Simulation summary

1. monoclinic C3H8S2 in P2_1/c: r2SCAN+rVV10 mn* at 9° to the bc-plane normal 1.1 m0, electron effective mass at 9° from the c axis 1.6 m0, effective mass of electrons along the crystallographic b axis 3.1 m0